Computed values

r2SCAN meta-GGA predicts that trigonal Rh2SiTe2 in #164 has a cell volume per atom of 21.1 Å³/atom. r2SCAN meta-GGA gives cubic AcPtSb in #216 a cell volume per atom of 29.0 Å³/atom.